| compound | space group | functional | crystal density [g/cm³] | decomposition energy ΔE$_d$ (compound minus competing phases) [meV atom⁻¹] | crystal binding energy relative to isolated atoms [eV/atom] |
|---|---|---|---|---|---|
| Zn$_4$SeS$_3$ | Pmm2, orthorhombic | r2SCAN+rVV10 | 4.52 | 6 | 3.26 |